First-principles data

At the PW91 level, ordered Cd0.4Hg0.2Zn0.4Te [Cm, no. 8] (remark: doubtful: it includes the strain energy of another functional's geometry) shows an enthalpy of mixing ΔH_mix from the Imm2 end members Cd3Zn2Te5 and Hg3Zn2Te5 of 0.698 meV/atom. At the SevenNet-0 (machine-learned potential) level, In2Ga5P7 [Imm2] shows a formation enthalpy of -0.35 eV atom⁻¹. According to r2SCAN, the (100) surface of LaCuOSe [P4/nmm] (6.0 Å film) has an average distance from each atom to its closest neighbor of 2.330 Å, a vertical distance between the film's topmost and bottommost nuclei of 4.385 Å and a shortest interatomic contact of 2.253 Å. At the PBE level, Ca2HfGeO6 [Fm-3m, no. 225] shows an average electron effective mass of 0.36 m₀.